Calculated properties

crystal, symmetry, functional, remark, D(E) averaged from about 0.2 eV below to about 0.2 eV above EF [states/eV per atom]
zinc oxide (ZnO), No. 129, LDA, doubtful, 0.054